DFT results

1. C4 Mo1 Nb1 Si2 (P3m1): HSE06 hybrid DFT density of states within about 0.4 eV of the Fermi energy 0.330 states/eV per atom
2. C2 Ge1 Si3 (Pmn21): DFT (PBEsol) density of states within about 0.4 eV of the Fermi energy 0.130 states/eV per atom
3. A15 Nb3Ge, Sc_Ge center, 25% Sc: DFT (PBEsol) density of states within about 0.4 eV of the Fermi energy 0.922 states/eV per atom
4. Ca1 Y3 (P63/mmc): r2SCAN+SOC density of states within about 0.4 eV of the Fermi energy 1.800 states/eV per atom
5. Ca1 N1 Ni1 (P42/mmc), Pd_Ni center, 25% Pd: r2SCAN+rVV10 density of states within about 0.4 eV of the Fermi energy 0.468 states/eV per atom
6. shandite-type Co3Sn2Se2, neutral V_Se center, 28-atom cell: DFT-LDA density of states within about 0.4 eV of the Fermi energy 0.942 states/eV per atom, DOS spin polarization near EF -9.89 %, net magnetic moment of the simulation cell (spin only) 3.945 μ_B, maximum site-projected spin moment 1.027 μ_B
7. Mo5RuAl2 (P-4m2), Ge substituting for Al, 1 in 8: HSE06 hybrid DFT density of states within about 0.4 eV of the Fermi energy 0.436 states/eV per atom
8. Ga6 N5 Sb1 (Pm), neutral V_N center (site 3 of 5), 24-atom cell: HSE06 hybrid DFT density of states within about 0.4 eV of the Fermi energy 0.128 states/eV per atom
9. Ga6PSb5 (Pm), Si substituting for Ga (site 2 of 6), 1 in 12: GAM density of states within about 0.4 eV of the Fermi energy 0.116 states/eV per atom
10. Ac1 Fe1 O4 Sr1 (I4mm): BEEF-vdW density of states within about 0.4 eV of the Fermi energy 0.400 states/eV per atom, DOS spin polarization near EF -64.74 %, maximum site-projected spin moment 3.548 μ_B
11. Ag3 Al2 Au3 (P-62m), neutral O_i center, 24-atom cell: SOGGA density of states within about 0.4 eV of the Fermi energy 0.209 states/eV per atom
12. Mo10 P1 Si5 (I422), As_Si center (next to 8 Mo and 2 P), 1 in 15: r2SCAN+SOC density of states within about 0.4 eV of the Fermi energy 0.685 states/eV per atom
13. Ni1 V1 (Pnma), Ti_V center (10-fold site), 1 in 16: r2SCAN meta-GGA density of states within about 0.4 eV of the Fermi energy 0.944 states/eV per atom
14. Rh3NiZn4 (P4/mmm), Pd substituting for Ni, 1 in 4: DFT (PBEsol) (remark: doubtful) density of states within about 0.4 eV of the Fermi energy 0.618 states/eV per atom
15. Fe1 Ir5 (Cmmm), neutral V_Fe center, 48-atom cell: DFT (PBEsol) density of states within about 0.4 eV of the Fermi energy 1.081 states/eV per atom, DOS spin polarization near EF 0.39 %, net magnetic moment of the simulation cell (spin only) 2.336 μ_B, maximum site-projected spin moment 2.167 μ_B
16. La2CuAl3 (P63/mmc), neutral Al vacancy, 36-atom cell: DFT (PBEsol) density of states within about 0.4 eV of the Fermi energy 0.614 states/eV per atom
17. Co3 In7 (Im-3m), neutral Co_In center (7-fold site), 40-atom cell: r2SCAN+rVV10 density of states within about 0.4 eV of the Fermi energy 0.501 states/eV per atom, DOS spin polarization near EF -52.91 %, net magnetic moment of the simulation cell (spin only) 16.41 μ_B, maximum site-projected spin moment 2.117 μ_B
18. Ge1 Si3 Sn1 (C2/m), neutral V_Sn center, 30-atom cell: mBEEF density of states within about 0.4 eV of the Fermi energy 0.172 states/eV per atom
19. Nb3 Ta4 (R-3m), neutral V_Nb center (next to 1 Nb and 7 Ta), 28-atom cell: r2SCAN+SOC density of states within about 0.4 eV of the Fermi energy 1.216 states/eV per atom
20. Ge2 Ir1 Pd1 (Pmn21), neutral B_i center, 32-atom cell: optPBE-vdW density of states within about 0.4 eV of the Fermi energy 0.310 states/eV per atom
21. Ni7Sn (Fm-3m): r2SCAN+rVV10 density of states within about 0.4 eV of the Fermi energy 0.950 states/eV per atom, DOS spin polarization near EF -62.37 %, maximum site-projected spin moment 0.888 μ_B
22. Ge6 Ta2 W1 (C222), Bi_Ge center (next to 5 Ge, 2 Ta and 3 W), 1 in 24: DFT (PBEsol) density of states within about 0.4 eV of the Fermi energy 0.354 states/eV per atom
23. La4IrSe2S (P2/m), Cl substituting for Se (site 2 of 2), 1 in 8: HSEsol density of states within about 0.4 eV of the Fermi energy 0.510 states/eV per atom
24. L10 VIr (P4/mmm), Sn substituting for Ir, 1 in 16: r2SCAN+SOC density of states within about 0.4 eV of the Fermi energy 0.897 states/eV per atom